We ran r2SCAN+rVV10 on 1L-platinum diselenide/1L-gallium(II) sulfide and found that its interfacial binding energy (Eb) is 13.2 meV/Å², its interlayer separation is 3.51 Å and its interface dipole (ID) is 0.0802 eV.
We ran r2SCAN+rVV10 on 1L-gallium selenide/1L-lead iodide and found that its interfacial binding energy (Eb) is 9.81 meV/Å², its interlayer separation is 3.67 Å and its interface dipole (ID) is 0.0239 eV.